Simulation summary

* YScIr₂ [P4/mmm], (100) face, terminated by a half-occupied layer of Ir over YSc: DFT-r2SCAN work function φ 3.8 eV
* SrMg₄Ag₂ [P4₂/mnm], (100) face, terminated by Mg over Mg and Ag: DFT-r2SCAN work function φ 3.5 eV